Calculated properties

Calculations on a pair of neutral Co and Hf atoms in vacuum (lowest electronic state found, classical scattering by the repulsive part of the potential, by centre-of-mass energy) with scalar-relativistic LDA (remark: not checked against measurements) yield a diffusion cross section at 100 eV of 3.77 Å², a diffusion cross section at 300 eV of 2.55 Å², a diffusion cross section at 1000 eV of 1.52 Å² and a diffusion cross section at 3000 eV of 0.850 Å².